r²SCAN+rVV10 gives ordered Ba0.5Sr0.5AgP in P-3m1, trigonal (at 600 K) a cubic force at classical thermal amplitudes (% of harmonic) of 29, a percentage of the inverse lifetime of heat-carrying phonons due to four-phonon collisions of 19 and a percent of lattice heat conduction due to interband phonon tunneling of 7.
r2SCAN gives C40 TaSi2 in P6422 (at 600 K) a cubic force at classical thermal amplitudes (% of harmonic) of 18, a percentage of the inverse lifetime of heat-carrying phonons due to four-phonon collisions of 4 and a percent of lattice heat conduction due to interband phonon tunneling of 2.
r2SCAN predicts that MnSc2HfS6 in R3, rhombohedral (at 600 K) has a cubic force at classical thermal amplitudes (% of harmonic) of 27, a percentage of the inverse lifetime of heat-carrying phonons due to four-phonon collisions of 11 and a percent of lattice heat conduction due to interband phonon tunneling of 27.
r²SCAN+U gives Sr2NiSbO6 in I4/m, tetragonal (at 600 K) a cubic force at classical thermal amplitudes (% of harmonic) of 24, a percentage of the inverse lifetime of heat-carrying phonons due to four-phonon collisions of 18 and a percent of lattice heat conduction due to interband phonon tunneling of 28.
r2SCAN predicts that BaRh(PO4)2 in C2/m, monoclinic (at 600 K) has a cubic force at classical thermal amplitudes (% of harmonic) of 20, a percentage of the inverse lifetime of heat-carrying phonons due to four-phonon collisions of 30 and a percent of lattice heat conduction due to interband phonon tunneling of 31.
r2SCAN predicts that FeSbS in P21/c (at 300 K) has a cubic force at classical thermal amplitudes (% of harmonic) of 13, a percentage of the inverse lifetime of heat-carrying phonons due to four-phonon collisions of 2 and a percent of lattice heat conduction due to interband phonon tunneling of 1.
r²SCAN+U gives GdCr3(BO3)4 in R32 (at 600 K) a cubic force at classical thermal amplitudes (% of harmonic) of 17, a percentage of the inverse lifetime of heat-carrying phonons due to four-phonon collisions of 18 and a percent of lattice heat conduction due to interband phonon tunneling of 19.
r²SCAN+rVV10 gives CdBr2 in R-3m, rhombohedral (at 300 K) a cubic force at classical thermal amplitudes (% of harmonic) of 25, a percentage of the inverse lifetime of heat-carrying phonons due to four-phonon collisions of 12 and a percent of lattice heat conduction due to interband phonon tunneling of 6.
r²SCAN+U gives hexagonal perovskite RbNiCl3 (at 300 K) a cubic force at classical thermal amplitudes (% of harmonic) of 25, a percentage of the inverse lifetime of heat-carrying phonons due to four-phonon collisions of 30 and a percent of lattice heat conduction due to interband phonon tunneling of 13.
r2SCAN gives Cu3VTe2Se2 in Cmm2, orthorhombic (at 600 K) a cubic force at classical thermal amplitudes (% of harmonic) of 29, a percentage of the inverse lifetime of heat-carrying phonons due to four-phonon collisions of 18 and a percent of lattice heat conduction due to interband phonon tunneling of 3.
r2SCAN gives La2CrO2Se2 in P-1, triclinic (at 300 K) a cubic force at classical thermal amplitudes (% of harmonic) of 17, a percentage of the inverse lifetime of heat-carrying phonons due to four-phonon collisions of 16 and a percent of lattice heat conduction due to interband phonon tunneling of 4.
r2SCAN predicts that Ba3In2O6 in I4/mmm (at 300 K) has a cubic force at classical thermal amplitudes (% of harmonic) of 18, a percentage of the inverse lifetime of heat-carrying phonons due to four-phonon collisions of 18 and a percent of lattice heat conduction due to interband phonon tunneling of 15.